Calculated properties

Q: What does DFT-HSE06 give for FrRbK2Br3Cl (Pm, monoclinic)?
A: The ΔE_mix vs. P2/m FrRbK2Cl4 and P2/m FrRbK2Br4 is 1.662 meV/atom.

Q: What does LAK give for FrRbK2BrCl3 (Pm, monoclinic) (remark: doubtful: it includes the strain energy of another functional's geometry)?
A: The ΔE_mix vs. P2/m FrRbK2Cl4 and P2/m FrRbK2Br4 is 1.425 meV/atom.